Calculated properties

orthorhombic SnAlIrCd (Cmc2<sub>1</sub>) / PET-MAD-S 1.6 (machine-learned potential) / compression modulus 103 GPa
trigonal SnGeSi<sub>4</sub> (P3m1) / GFN1-xTB (tight binding) / compression modulus 73 GPa
LiCdInTeSe2 (P1) / GGA-PBEsol / compression modulus 34 GPa
rhombohedral SnGe<sub>3</sub>Si<sub>3</sub> (R3m) / GGA-PBEsol / compression modulus 70 GPa
monoclinic Pb<sub>4</sub>Au<sub>2</sub>Sr<sub>3</sub> (C2/m) / MACE-MPA-0 (machine-learned potential) / compression modulus 31 GPa
PdPt3Cu2Al2 (Fmm2) / HSE / compression modulus 195 GPa
Ca2Pd3Sb (P63/mmc) / PET-OMat-S (machine-learned potential) / compression modulus 80 GPa
WPd7 (I4/mmm) / GGA-PBEsol / compression modulus 222 GPa
Nb3Te (Pm-3n) / PET-OMAD-S (machine-learned potential) / compression modulus 173 GPa
wolframite-type gallium tantalate / MACE-MPA-0 (machine-learned potential) / compression modulus 185 GPa
cubic BiCu<sub>4</sub>Mg (F-43m) / BEEF-vdW / compression modulus 80 GPa
RhPtAl2 (P4/mmm) / r²SCAN / compression modulus 213 GPa
tetragonal ZnPt<sub>2</sub>Sc (I-4m2) / SevenNet-0 (machine-learned potential) / compression modulus 162 GPa
Sc3InBi2O4 (Amm2) / GGA-PBEsol / compression modulus 70 GPa
hexagonal Sc<sub>2</sub>TeSe (P6<sub>3</sub>/mmc) / GGA-PBEsol / compression modulus 82 GPa
tetragonal NbZr<sub>2</sub>Si<sub>2</sub> (P4/mbm) / GGA-PBEsol / compression modulus 163 GPa